Computed values

Compound	Symmetry	System	Method	Remark	Total magnetic moment per atom [Bohr magnetons per atom]
Ag$_{2}$CoSn	Pm, #6	-	r2SCAN	-	0.42
FeRuCo$_{2}$Ni$_{2}$	Pc, #7	superlattice period 2 + 2	PBE	-	1.12
Cr2S2Se	-	sheet, two layers, parallel, S over S	PBE+D3(BJ)	-	0.89
CdNiO$_{2}$	P3m1, #156	-	optB88-vdW	-	0.50
ThCr2Si2-type SrCo$_{2}$P$_{2}$	-	-	PBE	-	0.16
Sb$_{2}$FeGaO$_{6}$	R3, #146	-	PBE+rVV10L+U	not the ground state	0.50
MoVSe4	P-6m2	-	rev-vdW-DF2	-	0.14
Co$_{4}$AgAuZn$_{2}$	P2/m, #10	superlattice period 1 + 1	LDA	-	0.66
TiWV$_{2}$O$_{8}$	P2, #3	superlattice period 2 + 2	PBEsol	-	0.33
Fe$_{2}$Co$_{2}$PdPtNi$_{2}$	Pmmm, #47	superlattice period 2 + 2	PBEsol	-	1.38
EuIn$_{2}$Ge$_{2}$	P4mm, #99	-	PBE	-	1.38
MnBi$_{2}$Te$_{4}$	-	ultrathin sheet	PBE+rVV10L+U	-	0.71
FeCo$_{3}$	Pmm2, #25	-	optB86b-vdW	-	1.79
CoNiAg$_{2}$Cu$_{4}$	P4/nmm, #129	superlattice period 2 + 2	PBEsol	-	0.17